Calculated properties

[HSE06 ΔSCF on r²SCAN geometries] amorphous InGaZnO4 (cooled at 3 K/ps), O atom (neighbours Zn at 1.95 Å (which has 3 O), Zn at 1.95 Å (4 O), Zn at 2.09 Å (5 O), In at 2.10 Å (5 O); 2.7 Å from the defect) at an O vacancy holding two H (charge 0; as two H on metals; the missing O was bonded to 1 In, 1 Ga and 1 Zn; nearest metals Zn at 2.1 Å, In at 2.1 Å, Zn at 2.7 Å, Ga at 3.0 Å and Ga at 3.1 Å) (remark: not checked against measurements; a learned potential made the glass): ΔBE(O 1s) relative to the O mean in the defect-free film = -0.63 eV